## gas-phase ion-pair formation e⁻ + AsHEt → AsH⁻ + C2H5⁺ + e⁻
r²SCAN-D4//ωB97X-D3(BJ) results
remark: not checked against measurements
thermodynamic threshold (T = 0 K): 9.47 eV

## gas-phase dissociative ionization e⁻ + YMe → Y⁺ + CH3 + 2 e⁻
CCSD(T)//ωB97X-D3(BJ) results
remark: not checked against measurements; a ground state's spin is unsure
thermodynamic threshold (T = 0 K): 8.99 eV

## In-substituted Rh(100) (one host atom replaced in the top layer)
rev-vdW-DF2 results
remark: this method missed its lab check on pure metals
E_subst for In replacing Rh, with μ(In) = E(InH3, gas) − (3/2)E(H2, gas) and μ(Rh) = E(solid Rh) per atom: -3.84 eV
E_seg (vs. equivalent site 3.7 Å deep, negative when this site is preferred): -1.60 eV

## porous OSG (SiCOH) with CH3/Si = 2/3 (Si27C18O45H54 cell), reaction Si-O + H2O → Si-OH + H-O of one molecule with one Si-O bond, one scissile bond of 1.61 Å selected for a low-lying transition state, with 4 O around the target Si and 2 Si around the leaving O, whose other bond is at 133° to it
PBE0-D3(BJ) on r²SCAN+rVV10 geometries results
remark: the glass is a bond-switching model
theoretical band gap at Γ of the host cell before the molecule is added: 7.77 eV
theoretical reactant-state energy gap of the cell at the Gamma point (molecule alongside): 7.63 eV
theoretical transition-state band gap at Γ: 7.53 eV
theoretical band gap E_g of the simulation cell (Γ point, product): 7.74 eV

## Nb2CAs MAX phase, cell and coordinates from the r²SCAN meta-GGA
HSE06 + Boltzmann transport with a constant mean free path results
remark: the same calculation in r2SCAN missed its lab check
low-field Hall coefficient R_0 for H ∥ a at T = 295 K: -0.214 ×10⁻¹⁰ m³/C
ordinary Hall coefficient R_0 in the low-field limit (T = 295 K, H ∥ c, negative for electrons): -1.89 ×10⁻¹⁰ m³/C
direction-averaged ordinary low-field Hall coefficient R_H at 295 K (negative for electrons): -0.772 ×10⁻¹⁰ m³/C

## iridium [No. 225], pair of substitutional titanium atoms on the Ir sublattice, 3.81 Å pair in a 108-site cell, parent sites 3.85 Å apart, 4 host atoms common to both first shells
r²SCAN results
remark: this method missed its lab check on indium's pairs in Cu and Ag; the interaction reaches far, so further shells and periodic images may matter
binding energy (positive for attraction): -0.069 eV

## diamond cubic elemental silicon, vacancy neighboring interstitial Li, M_tot = 2 μ_B at q = -1, M_tot = 1 μ_B at q = -2
DD-r²SCAN results
remark: the spin is unsure; such barriers missed their lab check, and real ones can be far lower
classical e⁻ capture barrier (CCD curve crossing, q_initial = -1): 0.00 eV
Marcus barrier for conduction-band electron capture by the -1 charge state: 0.00 eV
ΔE_b for h⁺ capture (Marcus), initial charge state -2: 1.06 eV

## gaseous GeH3(OSiMe3), name: (trimethylsiloxy)germane
ωB97M-V//ωB97X-D3(BJ) results
energy of the optimised cation relative to the vertically ionised molecule: -0.79 eV

## tetragonal (P42/nmc) ZrO2 with Y on 6.25% of the cation sites and compensating vacancies on 1.56% of the O sites, stress-free, one quasi-random Zr30Y2O63 cell
r²SCAN results
remark: the same calculation in r2SCAN+rVV10 missed its lab check
total energy difference with respect to the polar Pca2_1 polymorph: 3.9 meV per formula unit

## (0001)-oriented β-Si3N4 with surface concentrations of 6.0 × 10¹⁴ NH2/cm² and 6.0 × 10¹⁴ NH/cm², Cl atom (in Cl2H2NSi; bonded to Si; one of 2 alike) of the adsorbed product of the step N-SiCl3* + NH3 → N-SiCl2(NH2)* + HCl (earlier: SiCl4 binds at N-H and loses Cl as HCl), adsorbed at a surface density of 0.67 × 10¹⁴ per cm²
r²SCAN ΔSCF on r²SCAN+rVV10 geometries results
remark: its lab check passed, but had no case like this; the product may have lower forms
Cl 2p3/2 binding energy (referenced to the vacuum level of the adsorbate-free surface, calibrated to one measured line): 203.86 eV

## a-InGaZnO4 cooled at a rate of 270 × 10¹² K/s, Zn atom (bonded to 4 O; 3.67 Å from the defect) at an O vacancy holding one H (charge -1; as H on metal; the missing O was bonded to 1 In, 1 Ga and 1 Zn; nearest metals Zn at 1.5 Å, Ga at 2.0 Å, In at 2.8 Å, In at 3.2 Å and Ga at 3.3 Å)
r²SCAN results
remark: such values missed their lab check; a learned potential made the glass; it may ionize in a larger cell; metals trap two of the electrons, and in HSE06 such forms are almost never as stable as charge +1; the sign means little, as η is near 1
⁶⁷Zn NMR quadrupolar coupling parameter C_Q: -16.6 MHz
quadrupolar asymmetry: 0.99

## ruthenium metal [No. 225], Be substituting for Ru at an intrinsic stacking fault (ISF) on (111)
r²SCAN (VASP) results
remark: this method missed its lab check
Δγ per 1% of sites (dilute random solution estimate): 8.9 mJ/m²

## gas-phase dissociative electron attachment e⁻ + ZnEt(NEtMe) → ZnEt⁻ + NEtMe
r²SCAN-D4//ωB97X-D3(BJ) results
remark: not checked against measurements
thermodynamic threshold (T = 0 K): 2.07 eV

## wurtzite zinc(II) oxide [No. 186], In-on-Zn substitution neighboring a Sn-on-Zn substitution, charge +1, atom: O with 2 Zn at 1.97 to 1.99 Å, 1 In at 2.12 Å and 1 Sn at 2.20 Å, 2.1 Å from the defect
HSE06 ΔSCF on r²SCAN geometries results
remark: such values missed their lab check
O 1s core-level shift (CLS) referenced to the ideal bulk crystal: 0.04 eV

## gas-phase dissociative electron attachment e⁻ + Hf(NMe2)3(OEt) → Hf(NMe2)3⁻ + OEt
r²SCAN-D4//ωB97X-D3(BJ) results
remark: not checked against measurements; a structure keeps a stray imaginary mode
thermodynamic threshold (T = 0 K): 4.94 eV

## amorphous In-Ga-Zn-O (In:Ga:Zn = 2:1:1), O atom (bonded to 4 In; to 2 In and 1 Ga without the defect; 2.58 Å from the defect) at interstitial H (charge -1; as H on metal; nearest metals Ga at 1.5 Å, In at 2.3 Å, In at 2.9 Å, In at 3.1 Å and In at 3.3 Å)
LAK on r²SCAN geometries results
remark: such values missed their lab check; a learned potential made the glass; usually not the lowest form at this charge; includes a lasting rearrangement of the glass
nuclear quadrupole coupling constant C_Q of ¹⁷O: 1.88 MHz